| compound | symmetry | system | method | remark | result |
|---|---|---|---|---|---|
| MgCaN12 | F222, #22 | - | HLE16 | doubtful | hole mass (harmonic mean over directions) 4.295 m_e |
| ScY2H3I6 | Cm, #8 | - | r²SCAN | - | hole mass (harmonic mean over directions) 1.321 m_e |
| BaAgBiTe3 | P21/m | - | HLE16 | doubtful | hole mass (harmonic mean over directions) 1.074 m_e |
| ordered CdAl1.5In0.5O4 | R-3m, #166 | - | r²SCAN | - | hole mass (harmonic mean over directions) 1.763 m_e; shear modulus (Hill average) 69.25 GPa; Young's modulus (Hill average) 183.7 GPa; energy of mixing from CdIn2O4 and CdAl2O4 in the Fd-3m structure 19.00 meV/atom; Poisson's ratio (Hill average) 0.326; longitudinal speed of sound in a polycrystal 6.804 km/s |
| ZrHf2N2O3 | Amm2, #38 | - | r²SCAN | doubtful | hole mass (harmonic mean over directions) 1.004 m_e |
| MgGeO3 | P2_1/m, #11 | - | rev-vdW-DF2 | - | hole mass (harmonic mean over directions) 3.681 m_e |
| Al2Ga2TeSeS2 | Cm | - | r²SCAN+D3(BJ) | - | hole mass (harmonic mean over directions) 0.522 m_e; median energy of the optical transitions 5.418 eV; energy of mixing from Ga4TeSeS2 and Al4TeSeS2 in the Cm structure -15.05 meV/atom |
| ordered K0.25Li1.75O | P-43m, #215 | - | GGA-PBEsol | - | hole mass (harmonic mean over directions) 3.138 m_e; highest zone-centre vibration of the computed cell 614.5 cm⁻¹ |
| IrRbTe2 | R-3m, #166 | - | TASK | doubtful | hole mass (harmonic mean over directions) 1.048 m_e |
| Na2ScSbS4 | P2/m | - | SG4 | doubtful | hole mass (harmonic mean over directions) 0.384 m_e |
| ordered Al0.75Ga0.25Sb0.5As0.5 | Amm2, #38 | - | mTASK | - | hole mass (harmonic mean over directions) 0.301 m_e |
| Na3Ba3SbBi2 | P-62m, #189 | - | BEEF-vdW | - | hole mass (harmonic mean over directions) 0.197 m_e |
| KCsSiH6 | F-43m, #216 | - | SCAN | - | hole mass (harmonic mean over directions) 1.639 m_e |
| LiNa5O6 | R32, #155 | - | OFR2 | - | hole mass (harmonic mean over directions) 2.886 m_e |
| ordered Cd0.75Zn0.25Te | Cm, #8 | - | TASK | - | hole mass (harmonic mean over directions) 0.339 m_e |
| Cd6SrRa2As6 | P-31m, #162 | - | r²SCAN | - | hole mass (harmonic mean over directions) 0.111 m_e; energy of mixing from RaCd2As2 and SrCd2As2 in the P-3m1 structure 11.22 meV/atom |
| Rb5H3Cl2 | C2/m, #12 | - | TASK | doubtful | hole mass (harmonic mean over directions) 5.482 m_e |
| Sr2HfSnO6 | I4/m | - | r²SCAN | doubtful | hole mass (harmonic mean over directions) 1.942 m_e |
| ScSbO3 | R3m | - | HSE | - | hole mass (harmonic mean over directions) 1.786 m_e |
| Cs2SiH6 | Fm-3m, #225 | - | SCAN | - | hole mass (harmonic mean over directions) 2.010 m_e |
| VGeO4 | I4_1md, #109 | - | MGGAC | - | hole mass (harmonic mean over directions) 4.420 m_e; largest spin moment on one atom 1.038 μB; median energy of the optical transitions 6.214 eV |
| VTa2Na9Te12 | P3m1, #156 | - | r²SCAN | - | hole mass (harmonic mean over directions) 0.452 m_e |
| ordered Ga0.8Al0.2P0.8As0.2 | I-4m2, #119 | - | r²SCAN+D3(BJ) | - | hole mass (harmonic mean over directions) 0.253 m_e |
| MgSi2O5 | Cmcm, #63 | - | r²SCAN | - | hole mass (harmonic mean over directions) 2.815 m_e |
| CoNbTe2 | P3m1, #156 | - | r²SCAN+D3(BJ) | - | hole mass (harmonic mean over directions) 1.966 m_e |
| In2ScN3 | P-3m1, #164 | - | r²SCAN | - | hole mass (harmonic mean over directions) 0.429 m_e |
| ordered BeMg2Te1.5SeS0.5 | Cm, #8 | - | r²SCAN | - | hole mass (harmonic mean over directions) 0.502 m_e; energy of mixing from BeMg2Te2Se and BeMg2SeS2 in the Cm structure -4.485 meV/atom |
| Zn8Te3Se5 | Cm | - | LDA | - | hole mass (harmonic mean over directions) 0.325 m_e |
| TlLi2AsSe4 | I-42m, #121 | - | LDA | - | hole mass (harmonic mean over directions) 0.389 m_e; shear modulus (Hill average) 9.20 GPa; Young's modulus (Hill average) 25.25 GPa; elastic constant C11 62.72 GPa; elastic constant C12 35.28 GPa; elastic constant C13 20.11 GPa |
| ScSb3Se4S2 | Pm, #6 | - | LDA | - | hole mass (harmonic mean over directions) 0.471 m_e |
| ordered Zn0.5Cd0.5SnSb2 | I-4, #82 | - | sX-LDA | doubtful: the gap is so narrow that the bands may be inverted | hole mass (harmonic mean over directions) 0.042 m_e |
| In2S3 | Cm, #8 | isolated sheet, 3L | TPSS | - | hole mass (harmonic mean over directions) 0.810 m_e |